| Formula | System | Functional | Remark | Pseudocubic short-axis length [Å] | Length of the middle pseudocubic axis [Å] | Largest of the three pseudocubic cell lengths [Å] |
|---|---|---|---|---|---|---|
| polar orthorhombic (Pca21) HfO<sub>2</sub> with Gd on 12.5% of the cation sites and compensating vacancies on 3.12% of the O sites | polar-phase (111) in-plane lattice, ε<sub>∥</sub> = -2%, this phase in its lowest-energy epitaxial orientation, single quasirandom Hf<sub>28</sub>Gd<sub>4</sub>O<sub>62</sub> supercell | r2SCAN+rVV10 | not checked against measurements | 5.053 | 5.090 | 5.209 |